Simulation summary

crystal & system & method & remark & desorption energy (E$_{des}$) of the etch product [eV] \\
\hline
InF$_{3}$(01$\bar{1}$2) surface & reaction In(hfac)3* → In vacancy + In(hfac)3(g) at a top In atom (originally bonded to 6 F), 1.17 nm² supercell & HSE06-D3(BJ)//r²SCAN+rVV10 & not checked against measurements; a state may be metastable; crowded by its periodic images & 1.97 \\
bare wz-ZnO(10$\bar{1}$0) & reaction Zn(OCH3)2* + 2 H* (on O) → Zn vacancy holding 2 H + Zn(OCH3)2(g) at a top Zn atom (originally bonded to 3 O), 1.34 nm² supercell & r²SCAN+rVV10 & not checked against measurements & 3.78 \\
NiCl$_{2}$(10$\bar{1}$4) surface & reaction Ni(PF3)2* + 2 Cl* → Ni vacancy + NiCl2(PF3)2(g) at a top Ni atom (originally bonded to 5 Cl), 1.44 nm² supercell & RPBE//r²SCAN+rVV10 & not checked against measurements; another spin state is close in energy & -0.58 \\
ZnF$_{2}$(110) surface & reaction Zn(NMe2)2* → Zn vacancy + Zn(NMe2)2(g) at a top Zn atom (originally bonded to 5 F), 1.65 nm² supercell & ωB97M-V//r²SCAN+rVV10 & not checked against measurements; a state may be metastable & 3.16 \\
non-crystalline HfO$_{2}$ with 6.7 F atoms per square nanometre & reaction HfI* + 3 F* → Hf vacancy + HfF3I(g) at a top Hf atom (originally bonded to 5 F and 1 O), 1.19 nm² supercell & rev-vdW-DF2//r²SCAN+rVV10 & not checked against measurements; one patch of a glass that a learned potential made; the surface is metastable, as it has a lower form & 3.44 \\
F-terminated α-Al$_{2}$O$_{3}$(0001) (15.3 F/nm²) & reaction Al(CH3CN)2* + 3 F* → Al vacancy + AlF3(CH3CN)2(g) at a top Al atom (originally bonded to 3 O and 3 F), 1.37 nm² supercell & ωB97M-V//r²SCAN+rVV10 & not checked against measurements; a state may be metastable & 3.01 \\
HfF$_{4}$(100) surface & reaction Hf(OCH3)4* → Hf vacancy + Hf(OCH3)4(g) at a top Hf atom (originally bonded to 6 F), 1.52 nm² supercell & RPBE//r²SCAN+rVV10 & not checked against measurements; a state may be metastable & 0.42 \\
CoCl$_{2}$(10$\bar{1}$4) with one added CoCl$_{2}$ unit & reaction Co(CH3)2* → Co(CH3)2(g) at the added Co atom (originally bonded to 4 Cl), 1.49 nm² supercell & HSE06-D3(BJ)//r²SCAN+rVV10 & not checked against measurements; another spin state is close in energy & 0.74 \\
fluorinated monoclinic ZrO2(-111), with 18.0 F per nm² & reaction Zr(PMe3)* + 4 F* → Zr vacancy + ZrF4(PMe3)(g) at a top Zr atom (originally bonded to already come out onto the surface, 6.4 Å from its site, and has 6 F), in a rebuilt form of the surface, 1.33 nm² cell & ωB97M-V//r²SCAN+rVV10 & not checked against measurements; a state may be metastable; the surface has many rebuilt forms, and lower ones may exist; the surface is metastable, as it has a lower form & 2.97 \\
(111) surface of iridium with one adatom & reaction Ir(HCOO)2* → Ir(HCOO)2(g) at the added Ir atom (originally bonded to 3 Ir), 1.59 nm² supercell & rev-vdW-DF2//r²SCAN+rVV10 & not checked against measurements & 4.47 \\
LaCl$_{3}$(10$\bar{1}$0) surface & reaction La(hfac)3* → La vacancy + La(hfac)3(g) at a top La atom (originally bonded to 8 Cl), 1.96 nm² supercell & rev-vdW-DF2//r²SCAN+rVV10 & not checked against measurements; a state may be metastable & 3.22 \\
alpha-AlF$_{3}$ (01$\bar{1}$2), 5-fold coordinated site & reaction AlI* + 2 F* → Al vacancy + AlF2I(g) at a top Al atom (originally bonded to 5 F), 1.92 nm² supercell & RPBE//r²SCAN+rVV10 & not checked against measurements; a state may be metastable & 2.22 \\